Simulation summary

According to r2SCAN+rVV10, perovskite BaTiO3 with 4 Ba replaced by La and 4 Ti by Al in a supercell of 8 formula units (unstressed Cc phase, one quasi-random configuration, a ≤ b ≤ c in the pseudocubic frame) (remark: not checked against measurements; includes local shifts around the defects) has a mean polar off-centring of titanium along the a axis of 0.003 Å, a mean Ti polar displacement ⟨u_b⟩ of 0.003 Å, a site-averaged Ti polar displacement δ_c of 0.006 Å and an ionic contribution to the polarization based on formal charges of 1.5 μC/cm².